{"compound": "Sc3InN2", "space_group": "P6_3/mmc", "system": "As substitutional on N, substitution level 1/12", "method": "r2SCAN+SOC", "remark": "doubtful", "density of states within about 0.4 eV of the Fermi level [states/eV per atom]": 0.328}
{"compound": "FePd3", "space_group": "I4/mmm", "system": "neutral Fe vacancy, 32-atom simulation cell", "method": "r2SCAN meta-GGA", "density of states within about 0.4 eV of the Fermi level [states/eV per atom]": 0.772, "spin polarisation near the Fermi level [%]": -39.32, "net spin moment of the cell [μB]": 30.27, "largest spin moment on one atom [μB]": 3.454}
{"compound": "NbGeAs (100) surface", "space_group": "P4/nmm", "system": "d_slab = 5.3 Å", "method": "HSE06 hybrid DFT", "density of states within about 0.2 eV of the Fermi level [states/eV per atom]": 0.590}
{"compound": "BaCuBi", "space_group": "P-6m2", "system": "(11-20) surface, 11.6 Å film", "method": "HSE06 hybrid DFT", "ionization potential [eV]": 3.47}
{"compound": "Y3Si2", "space_group": "P4/mbm", "system": "neutral interstitial He, in the yttrium-rich limit, using a cell of 30 atoms", "method": "r2SCAN meta-GGA", "formation energy [eV]": 1.82}
{"compound": "Sc3ZrN4", "space_group": "Cmmm", "system": "O substitutional on N (next to 4 Sc and 2 Zr), substitution level 1/16", "method": "DFT-LDA", "remark": "doubtful: it includes the strain energy of another functional's geometry", "substitution energy [eV]": -2.10}
{"compound": "Ca2Pd3Si", "space_group": "R-3m", "system": "Ge substitutional on Si, substitution level 1/4", "method": "MS-PBEl", "remark": "doubtful: it includes the strain energy of another functional's geometry", "substitution energy [eV]": -0.16}
{"compound": "AlB4N4P", "space_group": "Cm", "method": "PET-OMat-S (machine-learned potential)", "shear modulus (Hill average) [GPa]": 207.9, "Young's modulus (Hill average) [GPa]": 491.6, "highest zone-centre vibration of the computed cell [cm⁻¹]": 1043, "energy of mixing from B5N4P and Al5N4P in the Imm2 structure [meV/atom]": 64.46, "Poisson's ratio (Hill average)": 0.182, "Vickers hardness (empirical estimate) [GPa]": 31.39}
{"compound": "Hf3PtSe8", "space_group": "P-3m1", "system": "neutral Pt-on-Se antisite (site 4 of 4), 48-atom cell, chemical potentials of the pure elements", "method": "PET-OMat-S+D3(BJ) (machine-learned potential)", "formation energy [eV]": 1.76}
{"compound": "Cu2Co2Cl6IBr", "space_group": "P1", "method": "DFT (PBEsol)", "remark": "doubtful", "volume [Å³ per atom]": 26.2}
{"compound": "CrPd4", "space_group": "I4/m", "method": "HSE06 hybrid DFT", "remark": "not the ground state", "density of states within about 0.2 eV of the Fermi level [states/eV per atom]": 0.626, "spin polarisation near the Fermi level [%]": 66.16, "largest spin moment on one atom [μB]": 3.671}
{"compound": "VCl3", "space_group": "C2/m", "system": "sheet, 2 layers", "method": "HSE06+D3(BJ)", "remark": "doubtful", "electron affinity [eV]": 5.23}